DFT results

Crystal  System  Method  Remark  Initial-state σ(ΔEB) of Zn 1s across atoms [eV]  Minimum initial-state ΔBE(Zn 1s) referenced to the average BE [eV]  Most positive initial-state Zn 1s chemical shift from the average binding energy of these zinc atoms [eV]
amorphous In-Zn-O with In:Zn = 5:1  12 Zn atoms, quenched structure 7, no defects  r²SCAN  not checked against measurements; a learned potential made the glass  0.23  -0.57  0.37